Computed values

We ran PBEsol+U+D4 on Hg₃Se₂Te (space group P3m1, no. 156) (remark: without LO-TO splitting) and found that its ω_max(Γ) is 176 1/cm.
We ran r²SCAN on SrAg2Ga (space group R-3m) (+0.8% uniaxial strain along [1-100]) (remark: without LO-TO splitting) and found that its ω_max(Γ) is 167 1/cm.